First-principles data

1. ordered Hf0.75Ti0.25O2 (space group P-4m2), on the lattice of Hf3ZrO8: PBEsol lowest optical-branch frequency at the BZ center (negative for an imaginary mode) -177.1 cm⁻¹, average electronic part of the relative permittivity 5.981, long-wavelength refractive index n∞ averaged over polarisation directions 2.446, signed birefringence (nε − nω) -0.253
2. ZrPdSi2 (space group Pmc21): PET-MAD-S 1.6 (machine-learned potential) lowest optical-branch frequency at the BZ center (negative for an imaginary mode) 29.49 cm⁻¹
3. La2Sn (space group P63/mmc), on the lattice of La2Pb: PBE lowest optical-branch frequency at the BZ center (negative for an imaginary mode) 39.64 cm⁻¹
4. ordered Mg0.5Cd0.5Te (space group R3m), -0.75% biaxial strain in the (0001) plane: PBEsol lowest optical-branch frequency at the BZ center (negative for an imaginary mode) 32.91 cm⁻¹
5. TiGeO4 (space group P-421m): PBE lowest optical-branch frequency at the BZ center (negative for an imaginary mode) 20.20 cm⁻¹, average electronic part of the relative permittivity 6.252, long-wavelength refractive index n∞ averaged over polarisation directions 2.500
6. tantalum phosphide (TaP) (space group P-6m2): PET-OMAD-S (machine-learned potential) lowest optical-branch frequency at the BZ center (negative for an imaginary mode) 364.2 cm⁻¹
7. HfSnO4 (space group Cmmm), +0.8% biaxial strain in the (001) plane: CHGNet 0.3.0+D3(BJ) (machine-learned potential) lowest optical-branch frequency at the BZ center (negative for an imaginary mode) 96.98 cm⁻¹
8. beta-tin nitride: PET-OMat-S (machine-learned potential) lowest optical-branch frequency at the BZ center (negative for an imaginary mode) -148.8 cm⁻¹
9. hcp yttrium: PBEsol lowest optical-branch frequency at the BZ center (negative for an imaginary mode) 89.93 cm⁻¹
10. TaWS4, two-dimensional crystal, +3% biaxial strain in its plane: PET-MAD-S 1.6 (machine-learned potential) lowest optical-branch frequency at the BZ center (negative for an imaginary mode) 105.4 cm⁻¹
11. zirconium diselenide (ZrSe2) (space group P-3m1), -2% uniaxial strain along [1-100]: MACE-MPA-0+D3(BJ) (machine-learned potential) lowest optical-branch frequency at the BZ center (negative for an imaginary mode) 133.8 cm⁻¹
12. Pb2HfRuO6 (space group I4/m): MACE-MPA-0 (machine-learned potential) lowest optical-branch frequency at the BZ center (negative for an imaginary mode) -43.63 cm⁻¹
13. ordered Sc0.4In0.2Ga0.4N (space group R-3m): PET-MAD-S 1.6 (machine-learned potential) lowest optical-branch frequency at the BZ center (negative for an imaginary mode) 87.35 cm⁻¹
14. AlBNAs (space group R3m), on the lattice of AlBNP: PBE+D3(BJ) lowest optical-branch frequency at the BZ center (negative for an imaginary mode) 145.2 cm⁻¹
15. zirconium nitride chloride (ZrNCl), two-dimensional crystal: WC lowest optical-branch frequency at the BZ center (negative for an imaginary mode) 66.36 cm⁻¹
16. high quartz (silica), +1.5% biaxial strain in the (0001) plane, other dimensions held: PBEsol lowest optical-branch frequency at the BZ center (negative for an imaginary mode) 56.11 cm⁻¹